DFT results

orthorhombic YNiSn2 in Cmcm | r²SCAN | Y 4d partial density of states at the Fermi level per eV per Y atom 0.61 | Ni 3d partial density of states at the Fermi level per eV per Ni atom 0.44 | Sn 5s partial density of states at the Fermi level per eV per Sn atom 0.027 | Sn 5p partial density of states at the Fermi level per eV per Sn atom 0.21
tetragonal MgMn2Au4Al in P4/mmm | r²SCAN | modulus of elasticity in shear 33.6 GPa | tensile modulus 92.1 GPa | ν 0.37 | theoretical density 11.9 g cm⁻³ | bulk modulus −V(∂P/∂V) 117 GPa | elastic anisotropy index Aᵁ 4.2
monoclinic Ba2CuTeO6 in C2/m | HSE06 | largest unsigned sphere-projected magnetic moment among copper sites 0.74 μ_B
tetragonal Cs2RbMg2Br7 in I4/mmm | r²SCAN+rVV10 | valence-band hole effective mass within the ab plane 3.4 m_0 | mh* along c 42 m_0